Mo6NiRh (space group Pm-3), +2% biaxial strain in the (110) plane by DFT (PBE) → density of states within about 0.2 eV of the Fermi level 1.278 states/eV per atom, energy relative to the unstrained cell 12.96 meV/atom, mean in-plane stress, positive in tension 6.935 GPa
Sn2CGe (space group R3m), +2% uniaxial strain along [1-100], other dimensions held by optB88-vdW → density of states within about 0.2 eV of the Fermi level 0.183 states/eV per atom, mean Fermi velocity 4.347 10⁵ m/s
ordered Cd0.5Zn0.5 (space group P-6m2) by DFT (PBE) → density of states within about 0.2 eV of the Fermi level 0.274 states/eV per atom, mean Fermi velocity 12.27 10⁵ m/s, shear modulus (Hill average) 10.28 GPa, Young's modulus (Hill average) 28.78 GPa, elastic constant C11 83.37 GPa, elastic constant C12 53.07 GPa
FeAlO2Cl2, two-dimensional (2D) nanosheet by DFT (PBEsol) (remark: not the ground state; doubtful) → density of states within about 0.2 eV of the Fermi level 0.523 states/eV per atom